Computed values

RPBE ΔSCF on r2SCAN+rVV10 geometries gives a C atom (in C8H20N2Si; bonded to 3 H and C; one of 4 alike) of reacted SiH2(NEt2)2 (split into C8H20N2Si (on O and Ru) and 2 × H (on Ru)) on Ru(0001), with a quarter layer of O in hcp hollows (2×2) (coverage 0.57 per nm²) (remark: not checked against measurements; other products may be lower) a core-level C 1s binding-energy shift (relative to C bonded to 3 H and C in gaseous SiH2(NEt2)2, after adding the adsorbate-free surface's work function) of -0.27 eV.
HISS + one-dimensional multiphonon theory with HSE06 coupling gives a N substitutional on O next to the H interstitial (N_O–H_i) in ZnO (zinc oxide) (N↑ − N↓ equivalent to 1 μB at q = +3 and 0 μB at q = +2) (remark: one charge is never the lowest (negative U); the pair isn't bound at some charges; from an extrapolated curve; other routes probably dominate; such values missed their lab check badly, and real capture can be far faster) a direct multiphonon-emission cross section for conduction-band electron capture at 300 K, q = +3 of 4.6e-20 cm².
ωB97M-V/SMD//B3LYP-D4 gives TS1 (aqueous Si–O cleavage by HF2⁻, Si(OSiH3)(OH)2-OSiH3 cluster model of SiO2) (2 further explicit waters, etchant at 1 mol/L, associative path; at this point: Si-F forms) a WBI(Si–O_leaving) of 0.62, an intrinsic atomic orbital (IAO) charge on the Si center of 1.90 e, an IAO partial charge of the leaving oxygen atom of -1.01 e and a Si-F WBO (bond being formed) of 0.22.
harmonic transition-state theory on r2SCAN+rVV10//rev-vdW-DF2 predicts that the reaction SiH2I2* → SiH2I* + I* on Si-terminated TaSi2(10-12) precovered with 3.9 N(CH3)2 per nm² (1.53 nm² cell) (remark: the same calculation in rev-vdW-DF2 missed its lab check on clean surfaces' barriers; the layer rearranges into a higher form than its reference, and a lower one may exist; any barrier to entering the layer is left out; only an estimate, as no saddle converged) has a decadic logarithm of the reactive sticking coefficient at 300 °C in the absence of blocking by the layer of -8.1.
r2SCAN+rVV10 predicts that the ligand transfer F* + Hacac → acac* + HF, which hands acac to a top Sn atom (originally bonded to 6 F) on (001) SnF4 (cell area 1.65 nm²) (remark: not checked against measurements) has an adsorption energy of the reactant in the initial state, negative when bound of -1.55 eV and an energy change of reaction, separated reactants to products after desorption of -0.60 eV.
r2SCAN on r2SCAN+rVV10 geometries predicts that the reaction Al-N + H2 → Al-H + H-N of one molecule with one Al-N bond in Al3O3N in non-crystalline form (reactive Al–N bond of 1.93 Å, one chosen for a low product, attacked Al bound to 2 O and 2 N, leaving N bound to 4 Al, angles 100°, 107° and 107° to the bond) (remark: the same calculation in r2SCAN+rVV10 missed its lab check on reaction energies; a learned potential made the glass; other bonds change too; the search is unsure in glasses with a metal) has a reaction energy relative to the gas-phase molecule and the pristine glass (negative = exothermic) of 0.11 eV.
r2SCAN-D4/SMD//B3LYP-D4 predicts that NH3-mediated In–O bond scission in the In2O3 model cluster In(OH)2(H2O)-OIn(OH)2(H2O) in water (3 additional explicit waters, etchant concentration 1 mol L⁻¹, via initial coordination of the entering ligand to the metal, not the lowest route located) (remark: this method missed its lab check; the metal has fewer neighbors than in many solids, so may react far more easily than its film; the metal may hold too few waters; ωB97M-V's barriers on metals are below measured ones; forms with a further bridge, which can be much lower, were left out) has an effective activation Gibbs energy at 25 °C (maximum rise above the lowest preceding minimum, reactants included) of 41.4 kJ mol⁻¹.
r2SCAN+rVV10 predicts that the band of the torsion of OH2 bonded to La (mixed with the torsion of OH bonded to Si; one mode per cell) at the reacting site before the step La-O-H* + HfCl4 → La-O-HfCl3* + HCl (earlier: LaCp3 binds at O-H and loses Cp as CpH, then H2O replaces the grafted group's Cp with OH, releasing CpH (twice)) on hydroxylated α-cristobalite SiO2(101) (single silanols, 4.9 OH/nm²) (simulation cell of 1.6 nm²) (remark: not checked against measurements; other bonds also changed, which the equation doesn't show; less sure, as it couples to atoms that were held) has an IR band intensity per simulation cell (electric field along the surface normal) of 3.0 km/mol.